First-principles data

As$_{2}$Te$_{3}$O$_{11}$ in P$\bar{1}$, #2 / r²SCAN+rVV10, with faces that a learned potential relaxed and DFT didn't / nanoparticle formation energy ΔE$_{f}$ at a size of 5 nm, using slab models relaxed only with a machine-learned interatomic potential -1.150 eV/atom
Ga4Sb3As in P-43m / r²SCAN+rVV10, with faces that a learned potential relaxed and DFT didn't / nanoparticle formation energy ΔE$_{f}$ at a size of 5 nm, using slab models relaxed only with a machine-learned interatomic potential -0.082 eV/atom
CrNi5 in C2/m, face: (3 1 0) / r²SCAN+rVV10, with faces that a learned potential relaxed and DFT didn't / nanoparticle formation energy ΔE$_{f}$ at a size of 5 nm, using slab models relaxed only with a machine-learned interatomic potential 0.267 eV/atom
NiFeO(PO4) in Pnma / r²SCAN+U+rVV10, with faces that a learned potential relaxed and DFT didn't / nanoparticle formation energy ΔE$_{f}$ at a size of 5 nm, using slab models relaxed only with a machine-learned interatomic potential -1.878 eV/atom
TiMnSr$_{2}$O$_{6}$ in Fm$\bar{3}$m, #225 / r²SCAN+U, with faces that a learned potential relaxed and DFT didn't / nanoparticle formation energy ΔE$_{f}$ at a size of 5 nm, using slab models relaxed only with a machine-learned interatomic potential -2.883 eV/atom
HfMgSc$_{2}$ in P$\bar{6}$m2, #187 / r²SCAN, with faces that a learned potential relaxed and DFT didn't / nanoparticle formation energy ΔE$_{f}$ at a size of 5 nm, using slab models relaxed only with a machine-learned interatomic potential 0.281 eV/atom
Sc3Cu4Ge4 in Immm / r²SCAN+rVV10, with faces that a learned potential relaxed and DFT didn't / nanoparticle formation energy ΔE$_{f}$ at a size of 5 nm, using slab models relaxed only with a machine-learned interatomic potential -0.429 eV/atom
V$_{5}$Ba$_{5}$O$_{14}$ in P$\bar{3}$m1, #164 / r²SCAN, with faces that a learned potential relaxed and DFT didn't / nanoparticle formation energy ΔE$_{f}$ at a size of 5 nm, using slab models relaxed only with a machine-learned interatomic potential -2.858 eV/atom